crystal, symmetry, functional, result
platinum antimonide Pt3Sb, Cmmm, DFT (r2SCAN), resistivity times mean free path along worst axis 14.9 ×10⁻¹⁶ Ω m²
intermetallic TaZn3, Pm-3m, DFT (r2SCAN), bulk modulus 146 GPa
samarium iridium germanide Sm2Ir3Ge5, Ibam, DFT (r2SCAN), states at the Fermi level 0.34 per eV per atom
rubidium potassium fluoride Rb3KF6, C2/m, r2SCAN shifted to the HSE06 gap, onset of direct absorption at 1 per μm 3.17 eV; calculated onset above band gap 0.21 eV; onset of direct absorption at 10 per μm 4.52 eV; direct absorption at 589 nm 0.00 per μm; efficiency of an ideal solar cell 0.5 μm thick by direct absorption 1.6 %